Computed values

Compound  Symmetry  Case  Method  Contribution of {015} to the surface area of the equilibrium crystal shape (ECS) [%]
Ti₆GaC₅Sb  #156  face: (0 1 5)  PBEsol  33